formula	space group	case	theory	remark	ΔH_f [eV atom⁻¹]	experimental value
Hg3S2Se	I-4m2, tetragonal	-	PET-OMat-S (machine-learned potential)	-	-0.14	-
TiNbCu4Al2	Pmm2, orthorhombic	-	PBE	doubtful: it includes the strain energy of another functional's geometry	-0.13	-
Si2GeP4	P21/m, monoclinic	-	PET-OMAD-S (machine-learned potential)	-	0.12	-
lead zirconate titanate 50/50 (Pb2ZrTiO6)	Pmm2, orthorhombic	relaxed from a Pmm2 structure	SevenNet-l3i5+D3(BJ) (machine-learned potential)	-	-2.42	-
CsNaPb2I6	P4/mmm, tetragonal	-	PBEsol	-	-0.99	-
Sn2PbSi5	Cm	-	PBEsol	doubtful: it includes the strain energy of another functional's geometry	0.23	-
RuCo3Si4	R3, rhombohedral	-	LDA	doubtful: it includes the strain energy of another functional's geometry	-0.69	-
magnesium hafnate (MgHfO3)	C2/m, monoclinic	-	SevenNet-0 (machine-learned potential)	-	-3.04	-
La2CoNiSe6	R-3, rhombohedral	-	MACE-MPA-0 (machine-learned potential)	-	-1.03	-
Fe2PtNi	P2/m, monoclinic	-	PBE	doubtful: it includes the strain energy of another functional's geometry	-0.07	-
molybdenum monoarsenide (MoAs)	I41md, tetragonal	-	MACE-MPA-0 (machine-learned potential)	-	-0.18	-
pentaniobium trisilicide (Nb5Si3)	P63/mcm, hexagonal	-	MACE-MPA-0 (machine-learned potential)	-	-0.61	Nb5Si3 (I4/mcm): formation enthalpy -452.2 kJ/mol
SnSi7Ge8	P-4m2, tetragonal	-	PW91	-	0.06	-
HfRuTiN3	Imm2, orthorhombic	-	PBE	doubtful: it includes the strain energy of another functional's geometry	-1.09	-
TiNb3Si2C6	P3m1, trigonal	-	PBE	-	-0.04	-
B4N3Sb	Imm2	-	PET-OMAD-S (machine-learned potential)	doubtful: it includes the strain energy of another functional's geometry	0.11	-
InGa3As4	Amm2, orthorhombic	-	PBEsol	-	-0.26	-
SnGe	P63mc	-	AM05+SOC	doubtful: it includes the strain energy of another functional's geometry	0.05	-
HfTiS4	I41/amd	-	WC	doubtful: it includes the strain energy of another functional's geometry	-1.23	-
ZrAl5C6	C2/m	-	PW91	-	0.27	-
TiWO5	Amm2, orthorhombic	-	r2SCAN	-	-2.62	-
MgHgZn2O4	Cm, monoclinic	-	MACE-MPA-0 (machine-learned potential)	-	-1.52	-
CrTaN2	R-3m, rhombohedral	-	PET-OMat-S (machine-learned potential)	-	-0.71	-
Ba2TiPbO6	Amm2, orthorhombic	-	MACE-MPA-0+D3(BJ) (machine-learned potential)	-	-2.60	-